[r2SCAN meta-GGA] amorphous gallium zinc oxide with an atomic Ga:Zn ratio of 1:5, Zn atom (bonded to 4 O; 3.01 Å from the defect) at an O vacancy holding one H (charge -1; as H on metal; the missing O was bonded to 5 Zn; nearest metals Zn at 2.0 Å, Zn at 2.0 Å, Zn at 2.2 Å, Zn at 2.4 Å and Zn at 2.5 Å) (remark: not checked against measurements; a learned potential made the glass; it may ionize in a larger cell; metals trap two of the electrons, and in HSE06 such forms are almost never as stable as charge +1; without the cell's charged background, about 0.2 eV higher per unit of positive charge; with the core hole its sign may differ): initial-state chemical shift of the Zn 1s binding energy from its mean in the defect-free film = -0.37 eV, initial-state chemical shift of the Zn 1s XPS binding energy from the same atom's defect-free value = 0.09 eV
[r2SCAN meta-GGA] a-InGaZnO (In:Ga:Zn = 2:1:3), Zn atom (bonded to 4 O; 3.97 Å from the defect) at an O vacancy holding two H (charge 0; as two H on metals; the missing O was bonded to 3 In and 1 Zn; nearest metals In at 2.0 Å, In at 2.1 Å, Zn at 2.5 Å, In at 2.6 Å and Zn at 3.2 Å) (remark: not checked against measurements; a learned potential made the glass; with the core hole its sign may differ): initial-state chemical shift of the Zn 1s binding energy from its mean in the defect-free film = 0.13 eV, initial-state chemical shift of the Zn 1s XPS binding energy from the same atom's defect-free value = 0.06 eV
[r2SCAN meta-GGA] amorphous gallium zinc oxide with an atomic Ga:Zn ratio of 2:1, Zn atom (bonded to 5 O; to 6 O without the defect; 3.42 Å from the defect) at an O vacancy (charge 0; the missing O was bonded to 3 Ga; nearest metals Ga at 1.5 Å, Ga at 1.9 Å, Ga at 2.2 Å, Ga at 3.1 Å and Zn at 3.4 Å) (remark: not checked against measurements; a learned potential made the glass; includes a lasting rearrangement of the glass; with the core hole its sign may differ): initial-state chemical shift of the Zn 1s binding energy from its mean in the defect-free film = -0.13 eV, initial-state chemical shift of the Zn 1s XPS binding energy from the same atom's defect-free value = -0.15 eV
[r2SCAN meta-GGA] a-InGaZnO (In:Ga:Zn = 1:1:4), Zn atom (bonded to 5 O; 3.33 Å from the defect) at interstitial H (charge -1; as H on metal; nearest metals Zn at 1.6 Å, Zn at 1.7 Å, In at 2.9 Å, In at 2.9 Å and Zn at 3.0 Å) (remark: not checked against measurements; a learned potential made the glass; usually not the lowest form at this charge; without the cell's charged background, about 0.2 eV higher per unit of positive charge; with the core hole its sign may differ): initial-state chemical shift of the Zn 1s binding energy from its mean in the defect-free film = 0.05 eV, initial-state chemical shift of the Zn 1s XPS binding energy from the same atom's defect-free value = 0.10 eV
[r2SCAN meta-GGA] amorphous indium zinc oxide with an atomic In:Zn ratio of 1:2, Zn atom (bonded to 4 O; 2.85 Å from the defect) at an O vacancy (charge +2; the missing O was bonded to 3 Zn; nearest metals Zn at 2.1 Å, Zn at 2.2 Å, Zn at 2.8 Å, Zn at 2.8 Å and Zn at 3.2 Å) (remark: not checked against measurements; a learned potential made the glass; without the cell's charged background, about 0.2 eV higher per unit of positive charge; with the core hole its sign may differ): initial-state chemical shift of the Zn 1s binding energy from its mean in the defect-free film = 0.06 eV, initial-state chemical shift of the Zn 1s XPS binding energy from the same atom's defect-free value = 0.24 eV
[r2SCAN meta-GGA] a-InGaZnO (In:Ga:Zn = 5:1:6), Zn atom (bonded to 4 O; to 5 O without the defect; 2.78 Å from the defect) at an O vacancy holding two H (charge 0; as two H on metals; the missing O was bonded to 1 In and 2 Zn; nearest metals Zn at 1.9 Å, In at 2.1 Å, Zn at 2.1 Å, Zn at 2.8 Å and Zn at 3.0 Å) (remark: not checked against measurements; a learned potential made the glass; includes a lasting rearrangement of the glass; with the core hole its sign may differ): initial-state chemical shift of the Zn 1s binding energy from its mean in the defect-free film = 0.28 eV, initial-state chemical shift of the Zn 1s XPS binding energy from the same atom's defect-free value = 0.19 eV
[r2SCAN meta-GGA] amorphous indium zinc oxide with an atomic In:Zn ratio of 1:5, Zn atom (neighbours O at 1.95, 1.95 and 2.02 Å; H at 1.68 Å; nearest metal Zn at 3.02 Å; 1.68 Å from the defect) at an O vacancy holding two H (charge 0; as two H on metals; the missing O was bonded to 2 In and 2 Zn; nearest metals Zn at 1.9 Å, In at 2.2 Å, In at 2.5 Å, Zn at 2.7 Å and Zn at 3.6 Å) (remark: not checked against measurements; a learned potential made the glass; with the core hole its sign may differ): initial-state chemical shift of the Zn 1s binding energy from its mean in the defect-free film = 0.40 eV, initial-state chemical shift of the Zn 1s XPS binding energy from the same atom's defect-free value = 0.59 eV
[r2SCAN meta-GGA] amorphous Ga-Zn oxide (Ga:Zn = 1:2), Zn atom (bonded to 4 O; 3.98 Å from the defect) at an O vacancy holding one H (charge +1; as H on metal; the missing O was bonded to 4 Zn; nearest metals Zn at 1.7 Å, Zn at 1.9 Å, Zn at 2.1 Å, Zn at 2.4 Å and Zn at 3.4 Å) (remark: not checked against measurements; a learned potential made the glass; without the cell's charged background, about 0.2 eV higher per unit of positive charge; with the core hole its sign may differ): initial-state chemical shift of the Zn 1s binding energy from its mean in the defect-free film = 0.30 eV, initial-state chemical shift of the Zn 1s XPS binding energy from the same atom's defect-free value = 0.13 eV